Compound & Symmetry & Case & Functional & Remark & Result \\
\hline
dissociation step Ir(CH$_2$CHCH$_2$)(CO)$_3$(ad) → Ir(CO)$_3$(ad) + CH$_2$CHCH$_2$(ad) on Ir(111) precovered with 3.1 × 10¹⁴ CH$_2$CHCH$_2$/cm² & - & surface cell area 1.61 nm² & optB88-vdW//rev-vdW-DF2 & the same calculation in rev-vdW-DF2 missed its lab check on clean surfaces' barriers; a bond is so stretched that an adsorbate may be little more than its pieces; a ligand is bound by another atom than usual; the barrier may be far too high, as the path may not begin at the reactant's lowest pose & barrier height from the adsorbed reactant to the transition state 0.62 eV \\
alpha-quartz SiO2 & P3221 & Ge on Si's site next to N on O's site, in its lowest form at each charge & DD-r2SCAN & not checked against measurements & charge-state +1 relaxation volume, Fermi level pinned to the valence band edge 4.5 Å3; relaxation volume at charge +1, Fermi level at the bottom of the conduction band 25.1 Å3 \\
4H-SiC & P63mc & F on C's site next to a vacancy of Si, 4H polytype, charge -3, on the Si site with 4 C at 1.88 to 1.89 Å and the C site with 4 Si at 1.88 to 1.90 Å, atom: F with 1 Si at 1.62 Å, part of the defect & r2SCAN ΔSCF & such values missed their lab check, which had only other elements & F 1s core-level shift with respect to F_C in the +1 charge state -3.34 eV; initial-state component of the F 1s XPS chemical shift, referenced to fluorine substituting for carbon in the +1 charge state -3.38 eV; F 1s XPS shift due to final-state effects (referenced to fluorine substituting for carbon in the +1 charge state) 0.04 eV \\
aqueous oxidation of the Si-Si bond of Si(SiH$_3$)$_2$F-SiH$_3$ (a silicon cluster model) by H$_2$O$_2$ with F⁻ & - & +3 explicit H2O, [preassociated etchant] = 1 M, stepwise oxidation & ωB97M-V/SMD//B3LYP-D4 & this method missed its lab check; the change with temperature is unreliable & activation free energy at 80 °C (largest rise from the reactants or any earlier minimum) 56.7 kJ mol⁻¹; decadic logarithm of the Eyring–Polanyi rate per bond in s⁻¹ at 80 °C with the pre-formed etchant complex at 1 mol dm⁻³ 4.5 \\
amorphous In-Ga oxide (In:Ga = 2:1) & - & defect-free & LAK on r2SCAN geometries & such values missed their lab check; a learned potential made the glass & average magnitude of the ⁷¹Ga quadrupole coupling constant C_Q, maximum of 8 quenched samples 19.5 MHz; 1σ inter-sample scatter of the mean ⁷¹Ga NQCC magnitude, C_Q, over 8 quenched models 1.5 MHz \\
MoP (molybdenum monophosphide) & P$\bar{6}$m2 & self-supporting film (orientation (11$\bar{2}$0), thickness 0.65 nm), 4 atomic layers thick, top surface covered by an ordered nitrogen overlayer at 5.6 atoms nm⁻², T = 300 K, current ∥ [1$\bar{1}$00] & DFT-r2SCAN & not checked against measurements; magnetic here, unlike the bulk, perhaps spuriously; functionals differ widely on its moments & ballistic-limit G/W (chemical potential shift Δμ = -0.2 eV) 2.27 G₀/nm; ballistic-limit G/W (chemical potential shift Δμ = -0.1 eV) 2.38 G₀/nm; ballistic-limit G/W (chemical potential shift Δμ = +0.1 eV) 2.30 G₀/nm; ballistic-limit G/W (chemical potential shift Δμ = +0.2 eV) 1.90 G₀/nm \\
Mg_Hf defect near the interface between amorphous HfO$_2$ and the amorphous SiO$_2$ beneath it & - & layer: amorphous SiO$_2$, distance from interface 2: 0.2 Å, bonded atoms: 7 O & DFT-r2SCAN & one site in one model; a metastable level in HSE06; not converged with the cell's size; the same calculation in HSE06 missed its lab check & ε(-1/-2) − E$_{VBM}$, a-HfO$_2$ 0.25 eV \\
loss of an H atom from surface-bound Mo((CH$_3$)$_3$CN)2(N(CH$_3$)$_2$)2, leaving Mo((CH$_3$)$_3$CN)2(CH$_3$NCH$_2$)(N(CH$_3$)$_2$)* and H* on Mo(321) with a 5.4 Al/nm² precoverage & - & surface cell area 1.67 nm² & harmonic transition-state theory on RPBE//rev-vdW-DF2 & may be too fast, as any rise to the separated fragments isn't counted; the reactant is unbound in this method, so this means little & log10 k$_f$(200 °C) in s⁻¹ 9.6; log10 k$_f$(300 °C) in s⁻¹ 10.3; log10 k$_f$(400 °C) in s⁻¹ 10.8 \\
chd adsorbed on Mo/Si-terminated tetragonal MoSi2(110) & - & chd: 1,3-cyclohexadiene & rev-vdW-DF2 & this method missed its lab check on binding energies & adsorption Gibbs free energy ΔG$_{ads}$(T, p) at T = 200 °C and p = 10 Pa, harmonic approximation -0.53 eV; adsorption Gibbs free energy ΔG$_{ads}$(T, p) at T = 300 °C and p = 10 Pa, harmonic approximation -0.24 eV; adsorption Gibbs free energy ΔG$_{ads}$(T, p) at T = 400 °C and p = 10 Pa, harmonic approximation 0.06 eV \\
gaseous iPrCp & - & name: isopropylcyclopentadienyl radical & binary-encounter-Bethe (BEB) theory on G0W0 levels//ωB97X-D3(BJ) & not checked against measurements & ⟨σ$_{ion}$ v⟩ for Maxwellian electrons at kT_e = 2 eV 7.6e-16 m³/s; ⟨σ$_{ion}$ v⟩ for Maxwellian electrons at kT_e = 3 eV 5.1e-15 m³/s; ⟨σ$_{ion}$ v⟩ for Maxwellian electrons at kT_e = 5 eV 3e-14 m³/s; ⟨σ$_{ion}$ v⟩ for Maxwellian electrons at kT_e = 10 eV 1.5e-13 m³/s \\
NbAl$_3$ (niobium trialuminide) & I4/mmm & interstitial B atom, ground-state configuration, B adjacent to 4 Al and 2 Nb, for B$_2$H$_6$ reacting to give dissolved B and free H$_2$ & PBEsol on rescaled r2SCAN geometries & not checked against measurements & heat of solution without zero-point correction 1.62 eV; E$_{sol}$ incl. r2SCAN ZPE 1.32 eV \\
diamond cubic elemental silicon & - & interstitial N atom adjacent to Bi at a substitutional site, net spin moment: 0 μB for charge +2, 1 μB for charge +1 & DFT-HSE06 & other motions may carry the capture; such barriers missed their lab check, and real ones can be far lower & Marcus barrier for conduction-band electron capture by the +2 charge state 1.13 eV \\
clean NiSi(010) slab (Miller indices referred to the Pnma cell with b shortest) & - & Cl atom (bonded to In, and to Ni of the surface) of intact adsorbed InCl3, surface concentration Γ = 0.89 nm⁻² & PBEsol ΔSCF on r2SCAN+rVV10 geometries & its lab check passed, but had no case like this; the thin slab distorts; the surface is metastable, as it has a lower form; partly dissociated, with a bond stretched by over 18%; at best metastable, as a reacted form is lower & Cl 2p3/2 binding energy (referenced to the Fermi level, calibrated to one measured line) 198.29 eV \\
Ta_Mo–H_ad complex in free-standing monolayer 2H-MoS$_2$ & - & - & dielectric-dependent range-separated hybrid r2SCAN & the same atoms are lower as another defect; a charge is only barely stable; such values missed their lab check & trap level E$_t$ − E$_v$ (0/+) 0.10 eV; donor ionization energy (0/+) 2.65 eV; defect level ε(+1/0) with respect to the vacuum level -6.56 eV \\
NiCp adsorbed on Si-terminated NiSi2(111) precovered with 15.6 Ni per nm² & - & surface cell area 1.15 nm² & rev-vdW-DF2 & this method missed its lab check on clean surfaces; it binds differently on the clean surface & change in adsorbate binding energy from the clean surface (positive = weakened, negative = strengthened) 0.06 eV \\
alpha-Al2O3 & R-3c & Ge on Al's site, net spin 1 μB at charge 0 and 0 μB at charge -1 & DD-r2SCAN + one-dimensional multiphonon theory with HSE06 coupling & one charge is never the lowest (negative U); such values missed their lab check badly, and real capture can be far faster & direct non-radiative multiphonon capture cross-section for electrons at 300 K, defect initially in charge state 0 7.4e-18 cm² \\
Hf(NMe2)4 adsorbed on hydroxylated MgO(111), with 13.1 bridging OH per nm² & - & molecularly adsorbed at 1.09 per nm² & ωB97M-V//r2SCAN+rVV10 & not checked against measurements & adsorption energy E$_{ads}$ (negative = exothermic) -1.11 eV \\
alpha-quartz germanium oxide & - & Pt-for-Ge substitution & DFT-HSE06 & spin-orbit coupling matters here, and is left out; less sure for a partly filled d or f shell; the host's gap may be too narrow & trap level E$_t$ − E$_v$ (2−/−) 5.02 eV; trap depth E$_c$ − E$_t$ (2−/−) 0.56 eV \\
decomposition of TiI4* to TiI3* + I* over aluminum-terminated Al3Ti(110) with preadsorbed titanium (17.9 atoms/nm²) & - & 1.4 nm² cell & rev-vdW-DF2 & this method missed its lab check on clean surfaces' barriers; the program warned about an electronic state & saddle-point energy with respect to the gaseous reactant -7.07 eV; ΔΔE_TS (covered − clean, each vs. gas phase) -4.73 eV \\
a-In-Zn-O (cation ratio In:Zn = 1:5) & - & O atom (bonded to 1 In and 3 Zn; 2.64 Å from the defect) at an O vacancy with one H 2.6 Å away (charge +1; as H on metal; the missing O was bonded to 1 In and 3 Zn; the metals nearest to the vacant site are Zn at 2.4 Å, Zn at 2.6 Å, Zn at 2.7 Å, In at 2.9 Å and Zn at 3.1 Å) & HSE06 on r2SCAN geometries & such values missed their lab check; a learned potential made the glass; includes a lasting rearrangement of the glass & oxygen-17 quadrupolar coupling C_Q -2.15 MHz \\
a-In-Zn-O (cation ratio In:Zn = 1:3) & - & In atom (with a share of the trapped electrons; neighbours O at 2.14, 2.18, 2.26 and 2.41 Å; nearest metal In at 2.93 Å; 2.09 Å from the defect) at an O vacancy (charge 0; the missing O was bonded to 2 In and 1 Zn; nearest metals In at 2.0 Å, In at 2.1 Å, Zn at 2.6 Å, Zn at 2.8 Å and Zn at 3.4 Å) & DFT-r2SCAN & not checked against measurements; a learned potential made the glass; it may ionize in a larger cell; with the core hole its sign may differ & In 1s XPS binding energy shift (initial-state approximation) referenced to the mean of all In sites in the defect-free film 0.37 eV; initial-state In 1s core-level shift (CLS) from the same atom's binding energy in the pristine structure 0.21 eV \\
wurtzite ZnO & P63mc & Pd on Zn's site, charge +2, spin 1, about C3v symmetry, nucleus: O with 1 Pd at 2.00 Å and 3 Zn at 2.01 to 2.06 Å, 2.0 Å from the atom with the most spin, mean of 3 alike & DFT-HSE06 & - & ¹⁷O HFC principal value A$_{ii}$ (lowest in magnitude) 1.71 MHz; intermediate-magnitude principal value of the ¹⁷O hyperfine tensor -18.3 MHz; ¹⁷O principal hyperfine coupling constant (largest in magnitude) -59.3 MHz; core-polarization contribution to the ¹⁷O isotropic hyperfine coupling constant 22.9 MHz \\
perovskite SrZrO$_3$ with 2 Er substituting for Zr and 1 O vacancy per 8 formula units & - & unstressed, most stable arrangement identified, Pm space group & r2SCAN+rVV10 & not checked against measurements; 4f levels left out & fractional contribution of oxygen to the valence band edge 0.87; fractional contribution of erbium to the valence band edge 0.09; normalised weight w_Er at the conduction band edge 0.52; normalised weight w_Sr at the conduction band edge 0.24; normalised weight w_O at the conduction band edge 0.22 \\
interstitial O near the Al$_2$O$_3$/GaN(0001) interface & - & d = 5.1 Å into a-Al$_2$O$_3$ from interface 2 (GaN N face (000$\bar{1}$) / Al$_2$O$_3$), 2×Al + 1×O in the 0 state, 3×Al in the -2 state & DFT-r2SCAN & one site in one model; shallow levels aren't counted & stable charge state at the VBM of GaN 0.00 e; lowest-energy charge state with the Fermi level at the GaN CBM -2 e \\